Within PBE0-D3(BJ)//ωB97X-D3(BJ), the gas-phase dissociative electron attachment e⁻ + Ti(NMe2)4 → Ti(NMe2)3⁻ + NMe2 (remark: not checked against measurements; a ground state's spin is unsure) is found to have a thermochemical threshold at 0 K of 3.18 eV.
Within B2GP-PLYP-D3(BJ)//ωB97X-D3(BJ), the gas-phase dissociative ionization e⁻ + HfMeF → HfF⁺ + CH3 + 2 e⁻ (remark: not checked against measurements; the spin-orbit correction may lower a closed shell slightly too much) is found to have a thermochemical threshold at 0 K of 10.05 eV.
N atom elimination from N2H upon gas-phase electron capture to leave the NH⁻ anion (parent molecule: diazenyl radical) was studied in B2GP-PLYP-D3(BJ)//ωB97X-D3(BJ) (remark: not checked against measurements; the neutral has a lower form), where its thermochemical threshold at 0 K equals 5.62 eV.
Within CCSD(T)//ωB97X-D3(BJ), F atom elimination from ZrOF2 upon gas-phase electron capture to leave the ZrOF⁻ anion (remark: not checked against measurements) is found to have a thermochemical threshold at 0 K of 4.81 eV.
Within PBE0-D3(BJ)//ωB97X-D3(BJ), CuI⁻ production from (CuI)2(g) by electron attachment with loss of neutral CuI (remark: not checked against measurements) is found to have a thermochemical threshold at 0 K of 0.96 eV.
the gas-phase dissociative ionization e⁻ + Ga(NEt2)3 → Ga(NEt2)2⁺ + NEt2 + 2 e⁻ was studied in r2SCAN-D4//ωB97X-D3(BJ) (remark: not checked against measurements), where its thermochemical threshold at 0 K equals 8.49 eV.
Within B2GP-PLYP-D3(BJ)//ωB97X-D3(BJ), the gas-phase dissociative ionization e⁻ + BMeBr → BBr⁺ + CH3 + 2 e⁻ (remark: not checked against measurements) is found to have a thermochemical threshold at 0 K of 12.39 eV.
the gas-phase ion-pair formation e⁻ + iPrOH → CH3CH(CH2)OH⁺ (rearranged) + H⁻ + e⁻ (parent molecule: isopropanol) was studied in r2SCAN-D4//ωB97X-D3(BJ) (remark: not checked against measurements), where its thermochemical threshold at 0 K equals 9.23 eV.
the gas-phase dissociative electron attachment e⁻ + Ru(acac)2(CO) → Ru(acac)(CO) + acac⁻ (acac: acetylacetonato) was studied in B2GP-PLYP-D3(BJ)//ωB97X-D3(BJ) (remark: not checked against measurements), where its thermochemical threshold at 0 K equals 1.17 eV.
the loss of F⁻ from GeF2Cl on gas-phase electron attachment to leave neutral GeFCl was studied in PBE0-D3(BJ)//ωB97X-D3(BJ) (remark: not checked against measurements), where its thermochemical threshold at 0 K equals -0.20 eV.
Within CCSD(T)//ωB97X-D3(BJ), the loss of H⁻ from IrH(PF3) on gas-phase electron attachment to leave neutral Ir(PF3) (remark: not checked against measurements; includes a large, rough spin-orbit shift) is found to have a thermochemical threshold at 0 K of 2.11 eV.
the gas-phase dissociative ionization e⁻ + Si(nPr)(OMe)3 → Si(nPr)(OMe)2⁺ + OCH3 + 2 e⁻ was studied in PBE0-D3(BJ)//ωB97X-D3(BJ) (remark: not checked against measurements), where its thermochemical threshold at 0 K equals 10.75 eV.
Within B2GP-PLYP-D3(BJ)//ωB97X-D3(BJ), the gas-phase dissociative electron attachment e⁻ + thd → (CH3)3CC(O)CHCO + tBu⁻ (parent molecule: the neutral radical of the 2,2,6,6-tetramethyl-3,5-heptanedionato ligand) (remark: not checked against measurements) is found to have a thermochemical threshold at 0 K of 0.88 eV.
the gas-phase electron-impact dissociative ionization AlCl + e⁻ → Al⁺ + Cl + 2e⁻ was studied in r2SCAN-D4//ωB97X-D3(BJ) (remark: not checked against measurements), where its thermochemical threshold at 0 K equals 11.31 eV.
the gas-phase dissociative electron attachment e⁻ + Au(PH3) → Au⁻ + PH3 was studied in CCSD(T)//ωB97X-D3(BJ) (remark: not checked against measurements), where its thermochemical threshold at 0 K equals -1.42 eV.
H atom elimination from NiHBr upon gas-phase electron capture to leave the NiBr⁻ anion was studied in ωB97M-V//ωB97X-D3(BJ) (remark: not checked against measurements; a ground state's spin is unsure), where its thermochemical threshold at 0 K equals 0.91 eV.
Within ωB97M-V//ωB97X-D3(BJ), H atom elimination from PbH4 upon gas-phase electron capture to leave the PbH3⁻ anion (remark: not checked against measurements) is found to have a thermochemical threshold at 0 K of 0.71 eV.
the gas-phase dissociative ionization e⁻ + WCp2H → WCp2⁺ + H + 2 e⁻ was studied in PBE0-D3(BJ)//ωB97X-D3(BJ) (remark: not checked against measurements), where its thermochemical threshold at 0 K equals 8.71 eV.
the reaction CHF2CF2CH2F(g) + e⁻ → CHF2CF2(g) + CH2F⁻(g) (parent molecule: 1,1,2,2,3-pentafluoropropane) was studied in PBE0-D3(BJ)//ωB97X-D3(BJ) (remark: not checked against measurements), where its thermochemical threshold at 0 K equals 3.81 eV.
Cl⁺ fragment ion production via e⁻ + GaHCl → GaH + Cl⁺ + 2e⁻ in the gas phase was studied in r2SCAN-D4//ωB97X-D3(BJ) (remark: not checked against measurements), where its thermochemical threshold at 0 K equals 16.21 eV.
the gas-phase ion-pair formation e⁻ + HfCpBr3 → HfCpBr2⁺ + Br⁻ + e⁻ was studied in PBE0-D3(BJ)//ωB97X-D3(BJ) (remark: not checked against measurements), where its thermochemical threshold at 0 K equals 7.73 eV.
the gas-phase dissociative ionization e⁻ + RhMeCl2 → RhCl2⁺ + CH3 + 2 e⁻ was studied in CCSD(T)//ωB97X-D3(BJ) (remark: not checked against measurements; a ground state's spin is unsure), where its thermochemical threshold at 0 K equals 12.18 eV.
Within B2GP-PLYP-D3(BJ)//ωB97X-D3(BJ), the gas-phase dissociative electron attachment e⁻ + ZrCl3Br → ZrCl2Br⁻ + Cl (remark: not checked against measurements; a ground state's spin is unsure) is found to have a thermochemical threshold at 0 K of 3.61 eV.
Within PBE0-D3(BJ)//ωB97X-D3(BJ), the gas-phase dissociative electron attachment e⁻ + GaF3(OMe2) → GaF2(OMe2)⁻ (as loosely held pieces) + F (remark: not checked against measurements) is found to have a thermochemical threshold at 0 K of 3.06 eV.